At the r²SCAN level, the strontium iron ruthenium arsenide SrFeRuAs2 (space group I-4m2) shows an occupation n_3d per Fe atom of 6.7, an occupied Fe 3d band centre relative to E_F of -2.95 eV, an occupation n_4d per Ru atom of 7.5, an occupied Ru 4d band centre relative to E_F of -2.69 eV, an occupation n_4s per As atom of 1.7 and an occupied As 4s band centre relative to E_F of -11.86 eV.
According to r²SCAN, the lanthanum rhodium phosphide La7Rh17P12 (space group C2/m) has an occupation n_5d per La atom of 2.2, an occupied La 5d band centre relative to E_F of -3.13 eV, an occupation n_4f per La atom of 0.2, an occupied La 4f band centre relative to E_F of -2.16 eV, an occupation n_4d per Rh atom of 8.3 and an occupied Rh 4d band centre relative to E_F of -2.99 eV.
According to r²SCAN, Mg2CuGa8 (space group P4/mmm) has an occupation n_3d per Cu atom of 9.6, an occupied Cu 3d band centre relative to E_F of -4.12 eV, an occupation n_4s per Ga atom of 1.3, an occupied Ga 4s band centre relative to E_F of -5.95 eV, an occupation n_4p per Ga atom of 2.2 and an occupied Ga 4p band centre relative to E_F of -4.02 eV.
According to r²SCAN, Cu2MnSnSe3S (space group Cm) has an occupation n_3d per Cu atom of 9.8, an occupied Cu 3d band center relative to the valence band maximum of -1.86 eV, an occupation n_3d per Mn atom of 5.3, an occupied Mn 3d band center relative to the valence band maximum of -3.33 eV, an occupation n_5s per Sn atom of 1.3 and an occupied Sn 5s band center relative to the valence band maximum of -8.63 eV.
At the r2SCAN+rVV10 level, C9H11Cl3N2O5 (space group P-1) shows an occupation n_2p per N atom of 2.9, an occupied N 2p band center relative to the valence band maximum of -7.19 eV, an occupation n_3p per Cl atom of 5.0 and an occupied Cl 3p band center relative to the valence band maximum of -2.60 eV.
According to r²SCAN, the barium nickel boride Ba2Ni9B6 (space group R-3c) has an occupation n_5p per Ba atom of 5.9, an occupied Ba 5p band centre relative to E_F of -13.50 eV, an occupation n_3d per Ni atom of 8.8, an occupied Ni 3d band centre relative to E_F of -2.05 eV, an occupation n_2p per B atom of 2.9 and an occupied B 2p band centre relative to E_F of -4.20 eV.
At the r²SCAN level, the V-W-Mn compound V2WMn (space group P4/mmm) shows an occupation n_3d per V atom of 3.9, an occupied V 3d band centre relative to E_F of -1.80 eV, an occupation n_5d per W atom of 5.1, an occupied W 5d band centre relative to E_F of -2.40 eV, an occupation n_3d per Mn atom of 5.8 and an occupied Mn 3d band centre relative to E_F of -2.38 eV.
At the r2SCAN+rVV10 level, the radium strontium sulfide RaSr2S3 (space group P-3m1) shows an occupation n_3p per S atom of 5.5 and an occupied S 3p band center relative to the valence band maximum of -0.95 eV.
At the r²SCAN level, Ca4N4Se (space group Pnma) shows an occupation n_2p per N atom of 4.0, an occupied N 2p band centre relative to E_F of -4.91 eV, an occupation n_4p per Se atom of 5.4 and an occupied Se 4p band centre relative to E_F of -3.36 eV.
According to r²SCAN, the yttrium nickel antimonide Y2NiSb (space group Amm2) has an occupation n_4d per Y atom of 2.1, an occupied Y 4d band centre relative to E_F of -2.11 eV, an occupation n_3d per Ni atom of 8.9, an occupied Ni 3d band centre relative to E_F of -1.67 eV, an occupation n_5s per Sb atom of 1.5 and an occupied Sb 5s band centre relative to E_F of -10.12 eV.
At the r²SCAN level, V3CAs (space group Cmcm) shows an occupation n_3d per V atom of 4.0, an occupied V 3d band centre relative to E_F of -2.55 eV, an occupation n_2p per C atom of 3.3, an occupied C 2p band centre relative to E_F of -4.65 eV, an occupation n_4s per As atom of 1.5 and an occupied As 4s band centre relative to E_F of -12.61 eV.
At the r²SCAN level, the Mn-Ni-Ir compound MnNi6Ir2 (space group P-1) shows an occupation n_3d per Mn atom of 5.6, an occupied Mn 3d band centre relative to E_F of -2.72 eV, an occupation n_3d per Ni atom of 8.8, an occupied Ni 3d band centre relative to E_F of -2.21 eV, an occupation n_5d per Ir atom of 8.0 and an occupied Ir 5d band centre relative to E_F of -3.67 eV.
At the r²SCAN level, ScCrNi4 (space group F-43m) shows an occupation n_3d per Sc atom of 2.0, an occupied Sc 3d band centre relative to E_F of -2.37 eV, an occupation n_3d per Cr atom of 5.0, an occupied Cr 3d band centre relative to E_F of -1.69 eV, an occupation n_3d per Ni atom of 8.8 and an occupied Ni 3d band centre relative to E_F of -2.09 eV.
According to r²SCAN, RhPSe (space group Pmn21) has an occupation n_4d per Rh atom of 8.1, an occupied Rh 4d band center relative to the valence band maximum of -3.46 eV, an occupation n_3p per P atom of 3.3, an occupied P 3p band center relative to the valence band maximum of -4.31 eV, an occupation n_4p per Se atom of 4.3 and an occupied Se 4p band center relative to the valence band maximum of -4.44 eV.
At the r²SCAN level, Ag5OF4 (space group I4/m) shows an occupation n_4d per Ag atom of 9.8, an occupied Ag 4d band centre relative to E_F of -2.29 eV, an occupation n_2p per O atom of 5.0, an occupied O 2p band centre relative to E_F of -3.60 eV, an occupation n_2p per F atom of 5.7 and an occupied F 2p band centre relative to E_F of -4.46 eV.
According to r2SCAN+rVV10, the lead ytterbium sulfide PbYb2S4 (space group Pnma) has an occupation n_3p per S atom of 4.6 and an occupied S 3p band centre relative to E_F of -3.42 eV.